Y2RhIrAl4 (Amm2, orthorhombic) | r²SCAN | reflectance at 450 nm 44 % | reflectance at 550 nm 52 % | reflectance at 633 nm 58 % | reflectance at 650 nm 58 %
Mg2Ag7Zn2 (Imm2, orthorhombic) | r²SCAN | reflectance at 450 nm 72 % | reflectance at 550 nm 81 % | reflectance at 633 nm 88 % | reflectance at 650 nm 88 %
Sc3Rh2Cu (P4/mmm, tetragonal) | r²SCAN | reflectance at 450 nm 31 % | reflectance at 550 nm 43 % | reflectance at 633 nm 56 % | reflectance at 650 nm 58 %
SrAg2As2 (P4/nmm, tetragonal) | r²SCAN | reflectance at 450 nm 36 % | reflectance at 550 nm 34 % | reflectance at 633 nm 32 % | reflectance at 650 nm 35 %
Ag2ZnAlSe4 (I-4) | r²SCAN+rVV10 | reflectance at 450 nm 17 % | reflectance at 550 nm 13 % | reflectance at 633 nm 11 % | reflectance at 650 nm 10 %
Zr3InN (P4/mbm, tetragonal) | r²SCAN | reflectance at 450 nm 49 % | reflectance at 550 nm 53 % | reflectance at 633 nm 51 % | reflectance at 650 nm 51 %
Sr2PdAs3 (Fmmm) | r²SCAN+rVV10 | reflectance at 450 nm 45 % | reflectance at 550 nm 43 % | reflectance at 633 nm 38 % | reflectance at 650 nm 38 %
Hf2CuZn3 (Fmmm, orthorhombic) | r²SCAN | reflectance at 450 nm 41 % | reflectance at 550 nm 50 % | reflectance at 633 nm 56 % | reflectance at 650 nm 57 %
FeCoAl2 (P4/mmm, tetragonal) | r²SCAN | reflectance at 450 nm 42 % | reflectance at 550 nm 45 % | reflectance at 633 nm 52 % | reflectance at 650 nm 52 %
La4CoInBi (Cmcm, orthorhombic) | r²SCAN | reflectance at 450 nm 41 % | reflectance at 550 nm 46 % | reflectance at 633 nm 47 % | reflectance at 650 nm 47 %
Pb2Bi2Te5 (P-3m1, trigonal) | r²SCAN+rVV10 | reflectance at 450 nm 67 % | reflectance at 550 nm 59 % | reflectance at 633 nm 58 % | reflectance at 650 nm 57 %
Y2Pd5Au (I4/mmm) | r²SCAN | reflectance at 450 nm 58 % | reflectance at 550 nm 54 % | reflectance at 633 nm 54 % | reflectance at 650 nm 54 %
La3ScAu2 (Ibam, orthorhombic) | r²SCAN | reflectance at 450 nm 55 % | reflectance at 550 nm 60 % | reflectance at 633 nm 60 % | reflectance at 650 nm 60 %
CaNi4Sn2 (I4/mcm, tetragonal) | r²SCAN | reflectance at 450 nm 38 % | reflectance at 550 nm 39 % | reflectance at 633 nm 44 % | reflectance at 650 nm 47 %
Y2GaSb (Cmcm, orthorhombic) | r²SCAN+rVV10 | reflectance at 450 nm 40 % | reflectance at 550 nm 43 % | reflectance at 633 nm 42 % | reflectance at 650 nm 41 %
Sr2Ru2Ge2N (C2/m, monoclinic) | r²SCAN | reflectance at 450 nm 44 % | reflectance at 550 nm 46 % | reflectance at 633 nm 46 % | reflectance at 650 nm 45 %
Ca3AgAl3Ge2 (P-62m, hexagonal) | r²SCAN | reflectance at 450 nm 54 % | reflectance at 550 nm 61 % | reflectance at 633 nm 56 % | reflectance at 650 nm 53 %
Na4Si23 (Pm-3n, cubic) | r²SCAN | reflectance at 450 nm 41 % | reflectance at 550 nm 35 % | reflectance at 633 nm 27 % | reflectance at 650 nm 26 %
Rh7Pt5 (C2/m, monoclinic) | r²SCAN | reflectance at 450 nm 77 % | reflectance at 550 nm 80 % | reflectance at 633 nm 81 % | reflectance at 650 nm 82 %
MgIrSn (Pnma, orthorhombic) | r²SCAN | reflectance at 450 nm 35 % | reflectance at 550 nm 45 % | reflectance at 633 nm 48 % | reflectance at 650 nm 49 %
Pd2CuGa8 (C2/m, monoclinic) | r²SCAN | reflectance at 450 nm 70 % | reflectance at 550 nm 69 % | reflectance at 633 nm 70 % | reflectance at 650 nm 69 %
NbV2Al2 (C2/m, monoclinic) | r²SCAN | reflectance at 450 nm 53 % | reflectance at 550 nm 52 % | reflectance at 633 nm 55 % | reflectance at 650 nm 55 %
MgIrPdSn (F-43m, cubic) | r²SCAN | reflectance at 450 nm 32 % | reflectance at 550 nm 42 % | reflectance at 633 nm 49 % | reflectance at 650 nm 51 %
ordered LaPd2In0.5Ga1.5 (P-4m2, tetragonal) | r²SCAN | reflectance at 450 nm 39 % | reflectance at 550 nm 60 % | reflectance at 633 nm 66 % | reflectance at 650 nm 66 %